single interstitial Ba atom in a-Si3N4, 0 charge state, average over supercells by r²SCAN (remark: a learned potential made the glass) -> Ba Bader charge, transition-state configuration of migration 1.38 e, transition-state total magnetic moment for migration 0 μB, shortest interatomic distance to Ba at the migration transition state 2.37 Å, host strain energy at the saddle point of the hop 9.27 eV
barium titanium oxide (BaTiO3) (P4mm, No. 99), tetragonal perovskite structure by r²SCAN -> Bader charge of Ba (on the site beside 12 O) 1.57 e, Bader charge of O (on the site beside 2 Ti, the lower of its 2 distinct values) -1.30 e, Bader charge of O (on the site beside 2 Ti, the higher of its 2 distinct values) -1.26 e, Bader charge of Ti (on the site beside 6 O) 2.29 e